Simulation summary

1. interstitial H in a non-crystalline In-Sn-Zn mixed oxide (In:Sn:Zn = 3:1:2 by moles of metal), model 1 (145 atoms/cell), Fermi level at E_C, reservoir ½H2: HSE06 (relaxed in HSE06) (remark: a learned potential made the glass; not checked against measurements) formation energy at the most stable site (charge +1) -1.24 eV, formation energy at the most stable site (charge -1, counting only the hydride at -1) 1.10 eV
2. W(CH2)(CH3)5* → W(CH3)5* + CH2* on Si-terminated tetragonal WSi2(112): harmonic transition-state theory on RPBE//rev-vdW-DF2 (remark: the surface itself rearranges; the barrier may be far too high, as the path may not begin at the reactant's lowest pose; no saddle, as the path falls straight to the products) log10 of the forward rate constant in s⁻¹ (200 °C) 0.4, log10 of the forward rate constant in s⁻¹ (300 °C) 2.2, log10 of the forward rate constant in s⁻¹ (400 °C) 3.5, log10 of the backward rate constant in s⁻¹ (300 °C, per site at unit coverages) 5.4
3. an isolated pair of neutral Ne and Nb atoms, lowest electronic state found, head-on collision, by centre-of-mass energy: scalar-relativistic CCSD(T) (remark: not checked against measurements) distance of closest approach (at 1000 eV) 0.4707 Å, distance of closest approach (at 3000 eV) 0.3072 Å
4. interstitial F in non-crystalline In-Ga oxide of metal ratio In:Ga = 2:1, fluoride site in the -1 state, F–cation distances 1.98 Å (Ga), 2.21 Å (In), 2.35 Å (In), E_F at the CB edge, vs. ½F2: r²SCAN (remark: a learned potential made the glass; not checked against measurements; one site in one model) formation energy (charge -1) -3.24 eV
5. gaseous 4-CF3C6H4NH2, name: 4-(trifluoromethyl)aniline: ωB97M-V//ωB97X-D3(BJ) vertical ionization energy 8.36 eV, adiabatic ionization energy 8.04 eV
6. a-Si3N4 with 4.3 NH2/nm² and 4.3 NH/nm², RuO4 adsorbed on a full inhibitor layer of 1,2,4-triazole (bound by triazole + NH2* → C2H2N3* + NH3; 3.4 per nm²), in-plane cell area 1.16 nm²: r2SCAN+rVV10 (remark: one patch of a glass that a learned potential made; the slab has a lower form) shortest distance from the molecule's O to the surface's Si 2.80 Å, height of the precursor's Ru above the undisturbed layer's top heavy atom -0.6 Å, net Bader charge of the adsorbed molecule -0.09 e
7. first transition state in the aqueous cleavage of the Si-O bond of Si(CH3)(OH)2-OSi(OH)3 (a cluster model of a low-k organosilicate) by water, 3 further explicit waters, in pure water, associative path; at this point: Si-O forms and 2 H transfers: B3LYP-D4/C-PCM Si-O distance (bond to the leaving group) 1.690 Å, magnitude of the imaginary frequency 625 cm-1, Si-O distance (forming bond) 1.813 Å, angle between the forming bond and the bond to the leaving group 86 degrees
8. cubic diamond (C), O_i, uncharged: r²SCAN distance from O to C (the 2 nearest C) 1.27 Å, distance from O to C (the 3rd to 4th nearest C) 1.89 Å
9. clean Mo(110), reaction Hf(NMe2)4 → C8H23HfN4* + H* (by C-H scission; Hf(NMe2)4 = tetrakis(dimethylamido)hafnium) at a full inhibitor layer of ethanol (bound by EtOH → C2H5O* + ½ H2; 5.9 per nm²), less one molecule per cell,, in-plane cell area 1.54 nm²: r2SCAN+rVV10 (remark: the reference layer relaxed to a lower form) reacting C-H distance at the transition state 1.59 Å, reacting H-Mo distance at the transition state 1.87 Å, reacting C-Mo distance at the transition state 2.36 Å
10. InGaZnO4 in the amorphous phase, Zn atom (bonded to 4 O at 1.94 to 1.99 Å), pristine, quenched model 5: r²SCAN (remark: such values missed their lab check; a learned potential made the glass) quadrupole coupling C_Q of ⁶⁷Zn 24.2 MHz, field-gradient asymmetry η 0.07
11. amorphous SiBCN (hydrogen content 8 at.%, cell composition Si28B24N54C8H10), one He atom, most stable site in a single supercell, center 3.03 Å from the nearest unperturbed host atom, shortest guest–host distance d(He–H) = 3.03 Å: rev-vdW-DF2 on r2SCAN+rVV10 geometries (remark: not checked against measurements; the glass is a bond-switching model) solution energy (from the free gas, negative if bound) -0.06 eV
12. As_2O≡Ga• centre near the interface of Al2O3 on Ga-terminated GaAs(001), 0.5 Å into GaAs from its cation-terminated (001) underside, which forms interface 2 with Al2O3: HSE (remark: one site in one model; this method failed its lab check on Si and SiC) vertical level above valence band of GaAs (charge +1 to 0) 1.66 eV, relaxation energy after the vertical transition (charge +1 to 0) 0.80 eV, vertical level above valence band of GaAs (charge 0 to +1) 0.10 eV, relaxation energy after the vertical transition (charge 0 to +1) 0.76 eV, mass-weighted displacement ΔQ between the charge states (+1/0) 5.4 amu^½ Å
13. gaseous BCl2(OSiMe3), name: dichloro(trimethylsiloxy)borane: ωB97M-V//ωB97X-D3(BJ) (remark: not checked against measurements; the ion is at best metastable; a dipole-bound anion wouldn't show in this basis) adiabatic electron affinity -0.30 eV
14. amorphous gallium-zinc oxide (1:5 Ga:Zn), Zn atom (bonded to 3 O; 3.76 Å from the defect) at interstitial H (charge +1; as a hydroxyl; nearest metals Ga at 2.3 Å, Zn at 2.6 Å, Ga at 2.7 Å, Zn at 2.9 Å and Zn at 3.1 Å): HSE06 on r2SCAN geometries (remark: such values missed their lab check; a learned potential made the glass) quadrupole coupling C_Q of ⁶⁷Zn 50.0 MHz
15. formation of cyclo[C(CH3)CH2CH2CH2CH2]* and H* from cyclo[CH(CH3)CH2CH2CH2CH2]* on the Ir(111) facet: r2SCAN+rVV10//rev-vdW-DF2 (remark: the same calculation in rev-vdW-DF2 missed its lab check) activation barrier from the adsorbed reactant 0.73 eV, energy of the transition state relative to the gas-phase reactant -0.27 eV
16. methylated amorphous SiO2 (a model of SiOCH), with 2.8 Si-CH3 and 1.4 OH per nm², reaction O-[C4H12NSi]* + RuCp2 → O-Ru(C5H5)* + [C4H12NSi]C5H5 (RuCp2 = bis(cyclopentadienyl)ruthenium) at a full inhibitor layer of bis(dimethylamino)dimethylsilane (bound by SiMe2(NMe2)2 + H* → SiC4H12N* + C2H7N; 0.7 per nm²), 1.45 nm² cell: r2SCAN+rVV10 (remark: one patch of a glass that a learned potential made; the slab may have a lower form) Bader charge of the reacting O atom at the transition state -1.58 e, Bader charge of the reacting Si atom at the transition state 2.98 e, Bader charge of the reacting Ru atom at the transition state 0.81 e, Bader charge of the reacting C atom at the transition state -0.54 e
17. isolated neutral Lu–Pt diatomic system, energies in the center-of-mass system, collision at zero impact parameter, lowest state found: scalar-relativistic Hartree-Fock (remark: not checked against measurements; lacks spin-orbit coupling, which matters here) distance of closest approach (at 1 eV) 1.894 Å, distance of closest approach (at 3 eV) 1.825 Å, distance of closest approach (at 10 eV) 1.665 Å, distance of closest approach (at 30 eV) 1.458 Å, distance of closest approach (at 100 eV) 1.210 Å
18. amorphous indium-zinc oxide (2:1 In:Zn), Zn atom (bonded to 4 O; 3.95 Å from the defect) at an O vacancy holding one H (charge +1; as H on metal; the missing O was bonded to 3 In and 1 Zn; nearest metals Zn at 2.2 Å, In at 2.2 Å, In at 2.3 Å, In at 2.3 Å and Zn at 3.4 Å): HSE06 on r2SCAN geometries (remark: such values missed their lab check; a learned potential made the glass) quadrupole coupling C_Q of ⁶⁷Zn -13.7 MHz
19. bare Ru(0001) versus methylated amorphous SiO2 (a model of SiOCH), with 2.8 Si-CH3 and 1.4 OH per nm², initial uptake of tricarbonyl(1,3-cyclohexadiene)ruthenium after the inhibitor trimethoxy(propyl)silane (100 Pa; a full layer wherever it stays), precursor gas at 10 Pa: transition-state theory on r2SCAN+rVV10 (no better than guessing on published processes) (remark: this method missed its lab check on sticking probabilities; first steps on ideal surfaces, not a film's selectivity; one patch of a glass that a learned potential made; the limits are for a further step that takes 1 s or no time; the slab may have a lower form; this approach missed its lab check on selectivity; uptake on Ru(0001) is rough) lower limit of log10 of the uptake rate on Ru(0001) over that on SiOCH (150 °C) 0.0, lower limit of log10 of the uptake rate on Ru(0001) over that on SiOCH (250 °C) 0.1, lower limit of log10 of the uptake rate on Ru(0001) over that on SiOCH (350 °C) 0.2, upper limit of log10 of the uptake rate on Ru(0001) over that on SiOCH (150 °C) 1.0, upper limit of log10 of the uptake rate on Ru(0001) over that on SiOCH (250 °C) 2.1, upper limit of log10 of the uptake rate on Ru(0001) over that on SiOCH (350 °C) 1.7
20. alpha-Al2O3, Ca_Al, overall spin moment 1 μB when the defect charge is 0, 0 μB when it is -1: DD-r2SCAN transition level above valence band (0/-1) 1.93 eV, transition level below conduction band (0/-1) 8.22 eV
21. non-crystalline In–Ga–Zn oxide with [In]:[Ga]:[Zn] = 2:2:1, O atom (bonded to 1 In and 2 Ga at 1.83 to 2.06 Å), pristine, quenched model 2: r²SCAN (remark: such values missed their lab check; a learned potential made the glass) quadrupole coupling C_Q of ¹⁷O 4.89 MHz, field-gradient asymmetry η 0.26
22. one Sn atom on free-standing monolayer 1T-ZrS2 with two S vacancies, one in each face and as close as they can be: HSE06+rVV10 on r2SCAN+rVV10 geometries (remark: the same calculation in r2SCAN+rVV10 missed its lab check; the empty opening is metastable) binding energy (at its deepest site, against the free atom, positive if bound) 2.93 eV, energy relative to an adatom on the pristine sheet (at its deepest site) -0.60 eV
23. amorphous In-Zn oxide (In:Zn = 5:1), O atom (neighbours Zn at 2.07 Å (which has 5 O), In at 2.10 Å (4 O), In at 2.21 Å (5 O), In at 2.22 Å (5 O); 3.75 Å from the defect) at interstitial H (charge -1; as H on metal; nearest metals In at 1.9 Å, In at 1.9 Å, Zn at 2.8 Å, Zn at 2.9 Å and In at 3.1 Å): r²SCAN (remark: such values missed their lab check; a learned potential made the glass; usually not the lowest form at this charge; includes a lasting rearrangement of the glass) quadrupole coupling C_Q of ¹⁷O 2.02 MHz, field-gradient asymmetry η 0.17
24. reactant complex of the gas-phase abstraction Ir(EtCp)(chd) + OH → Ir(cyclo[CH2CHCHCHCHCH])(EtCp) + H2O, doublet; chd: 1,3-cyclohexadiene: PW6B95-D3(BJ)//ωB97X-D3(BJ) (remark: not checked against measurements) enthalpy at 298 K relative to the separated reactants -112.0 kJ/mol
25. free-standing (-101) slab of monoclinic (P21/c) Hf0.5Zr0.5O2 with 8 cation layers, hafnium planes alternating with zirconium planes, each surface having 3 oxygen atom(s) per 35 Å² cell replaced with 2 fluorine atoms apiece: r2SCAN+rVV10 (remark: not checked against measurements) change from the bulk in the spacing between cation layers 1 and 2 (counted from the surface, mean of both faces) 9.4 %, change from the bulk in the spacing between cation layers 2 and 3 (counted from the surface, mean of both faces) 2.2 %, change from the bulk in the spacing between cation layers 3 and 4 (counted from the surface, mean of both faces) -0.8 %, change from the bulk in the spacing between cation layers 4 and 5 (counted from the surface, mean of both faces) -0.9 %
26. gaseous InMe2(acac), name: (acetylacetonato)dimethylindium: ωB97M-V without VV10//ωB97X-D3(BJ) (remark: not checked against measurements) mean static electronic polarizability 19.7 Å³
27. gaseous PdOBr⁺, triplet, cation of: bromooxopalladium: PBE0-D3(BJ)//ωB97X-D3(BJ) (remark: a ground state's spin is unsure) electronic energy of the quintet relative to the triplet 0.14 eV
28. t-phase ZrO2 (P42/nmc) with 6.25% Gd (cation-site basis) and 1.56% compensating O vacancies (O-site basis), in-plane lattice fixed to the polar phase's (001) plane at +1% biaxial strain, most stable orientation of this phase, one Zr30Gd2O63 special quasirandom structure: r²SCAN (remark: not checked against measurements; the tetragonal cell is distorted, and is tetragonal only on average) mean optical permittivity 4.87
29. F on O's site in amorphous In-Ga-Zn oxide (In:Ga:Zn = 2:1:1), at an O site originally bonded to In at 2.02 Å, In at 2.06 Å, In at 2.12 Å: HSE (remark: a learned potential made the glass; not checked against measurements; one site in one model) reaction energy of filling the O vacancy (negative if favourable) (from ½F2, charge 0 when empty and +1 when filled, Fermi level at the conduction band minimum) -3.97 eV, reaction energy of filling the O vacancy (negative if favourable) (from ½F2, charge +2 when empty and +1 when filled, Fermi level at the conduction band minimum) -4.48 eV
30. dissociation step cyclo[C(CH3)(SiH2)CHCHCHCH]_ads → CpMe_ads + SiH2_ads on the PtSi(011) slab terminated by Si (bulk cell axes b < a < c): harmonic transition-state theory on r2SCAN+rVV10//rev-vdW-DF2 (remark: the same calculation in rev-vdW-DF2 missed its lab check on barriers) log10 of the forward rate constant in s⁻¹ (200 °C) 1.1, log10 of the forward rate constant in s⁻¹ (300 °C) 3.4, log10 of the forward rate constant in s⁻¹ (400 °C) 5.0, log10 of the backward rate constant in s⁻¹ (300 °C, per site at unit coverages) 4.3
31. BHCl2 on Ru(0001): rev-vdW-DF2 (remark: this method missed its lab check on binding energies) harmonic free energy of adsorption at 10 Pa (200 °C) -0.89 eV, harmonic free energy of adsorption at 10 Pa (300 °C) -0.63 eV, harmonic free energy of adsorption at 10 Pa (400 °C) -0.37 eV
32. gas-phase reaction Mo(iPrCp)2H2 + NH3 → Mo(iPrCp)2H(NH2) + H2: PBE0-D3(BJ) magnitude of the transition state's imaginary frequency 444 cm-1, N-H distance in the transition state (breaking bond) 1.708 Å, Mo-H distance in the transition state (breaking bond) 1.906 Å, H-H distance in the transition state (forming bond) 0.848 Å, Mo-N distance in the transition state (forming bond) 2.141 Å